First-principles data

Nb2W9 (space group No. 12) was studied in r²SCAN, where its crystal density equals 17.08 g/cm3, its average distance from each atom to its closest neighbor equals 2.751 Å, its lattice parameter along the a axis equals 14.97 Å, its lattice parameter b equals 4.514 Å, its length of lattice vector c equals 5.294 Å and its β (conventional cell) equals 90.01 °.

Ag3BiSe4 (space group Amm2) was studied in r²SCAN, where its crystal density equals 6.735 g/cm3 and its average distance from each atom to its closest neighbor equals 2.638 Å.

Within PBEsol, AgEuTeF (space group No. 129) is found to have a crystal density of 8.023 g/cm3, an average distance from each atom to its closest neighbor of 2.683 Å, a lattice parameter along the a axis of 4.215 Å, a length of lattice vector c of 9.470 Å and a mean Te-site bond distance (CN = 4) of 2.859 Å.

Within r²SCAN, ordered ZnS0.5Se0.5 (space group No. 31) is found to have a crystal density of 4.760 g/cm3, an average distance from each atom to its closest neighbor of 2.363 Å, a lattice parameter along the a axis of 3.902 Å, a lattice parameter b of 6.763 Å and a length of lattice vector c of 12.79 Å.

RuNiLaGe2 (space group No. 129) was studied in r²SCAN, where its crystal density equals 8.296 g/cm3, its average distance from each atom to its closest neighbor equals 2.603 Å, its lattice parameter along the a axis equals 4.278 Å, its length of lattice vector c equals 9.711 Å and its mean distance between the Ge site and its first-shell neighbors equals 2.451 Å.

PbTi4SiC2 (space group No. 187) was studied in r²SCAN, where its crystal density equals 6.590 g/cm3, its average distance from each atom to its closest neighbor equals 2.310 Å, its lattice parameter along the a axis equals 3.139 Å, its length of lattice vector c equals 13.31 Å and its mean Pb-site bond distance (CN = 12) equals 3.078 Å.

Within r²SCAN, LuGeTeO6 (space group P312) is found to have a crystal density of 7.114 g/cm3, an average distance from each atom to its closest neighbor of 1.965 Å, a lattice parameter along the a axis of 5.161 Å, a length of lattice vector c of 4.768 Å and a mean Lu-site bond distance (CN = 6) of 2.264 Å.

PtPdSi2 (space group No. 26) was studied in r²SCAN, where its crystal density equals 9.948 g/cm3, its average distance from each atom to its closest neighbor equals 2.426 Å, its lattice parameter along the a axis equals 3.542 Å, its lattice parameter b equals 6.044 Å, its length of lattice vector c equals 5.577 Å and its mean Pd-site bond distance (CN = 10) equals 2.670 Å.

Within r²SCAN, PtRh3Al4 (space group Im-3m) is found to have a crystal density of 9.396 g/cm3, an average distance from each atom to its closest neighbor of 2.599 Å, a lattice parameter along the a axis of 6.002 Å and a mean Rh-site bond distance (CN = 8) of 2.599 Å.

BiYTl2S4 (space group No. 74) was studied in PBEsol, where its crystal density equals 6.958 g/cm3, its average distance from each atom to its closest neighbor equals 2.823 Å, its lattice parameter along the a axis equals 8.021 Å, its lattice parameter b equals 11.78 Å and its length of lattice vector c equals 8.435 Å.

Experimentally, NbC (cubic, Fm-3m) has a density of 7.82 g/cm³ (theoretical (fully dense)). columbium carbide (space group No. 216) was studied in r²SCAN, where its crystal density equals 6.175 g/cm3, its average distance from each atom to its closest neighbor equals 2.093 Å, its lattice parameter along the a axis equals 4.832 Å and its shortest interatomic distance involving Nb equals 2.093 Å.

CNTS (space group No. 42) was studied in PBEsol, where its crystal density equals 4.892 g/cm3, its average distance from each atom to its closest neighbor equals 2.233 Å, its lattice parameter along the a axis equals 7.473 Å, its lattice parameter b equals 7.484 Å, its length of lattice vector c equals 10.50 Å and its mean Ni-site bond distance (CN = 4) equals 2.176 Å.

Rh2Ni12CuAg (space group Cmmm) was studied in r²SCAN, where its crystal density equals 9.735 g/cm3, its average distance from each atom to its closest neighbor equals 2.454 Å, its lattice parameter along the a axis equals 7.039 Å, its lattice parameter b equals 10.21 Å, its length of lattice vector c equals 5.132 Å and its mean Rh-site bond distance (CN = 12) equals 2.557 Å.

Within r²SCAN, CdPb3SSe3 (space group Immm) (Imm2 order with 42% unlike pairs) is found to have a crystal density of 7.608 g/cm3, an average distance from each atom to its closest neighbor of 2.881 Å, a lattice parameter along the a axis of 8.568 Å, a lattice parameter b of 8.574 Å and a length of lattice vector c of 11.92 Å.

Within r²SCAN, PtPdFeMg (space group No. 51) (ordered Pmma structure with 75% unlike-atom pairs) is found to have a crystal density of 10.76 g/cm3, an average distance from each atom to its closest neighbor of 2.677 Å, a lattice parameter along the a axis of 11.43 Å, a lattice parameter b of 3.539 Å and a length of lattice vector c of 5.825 Å.

Within r²SCAN, Sr4SnGeO8 (space group Cmmm) is found to have a crystal density of 5.710 g/cm3, an average distance from each atom to its closest neighbor of 2.094 Å, a lattice parameter along the a axis of 5.573 Å, a lattice parameter b of 12.55 Å, a length of lattice vector c of 5.571 Å and a mean Sn-site bond distance (CN = 6) of 2.045 Å.